According to WC, substitutional barium on the calcium site (BaCa) (next to 4 As and 6 Pt) in CaPtAs [Pmc2$_1$] (sublattice concentration 1/8) has a calculated occupied-unoccupied gap of 0.000 eV.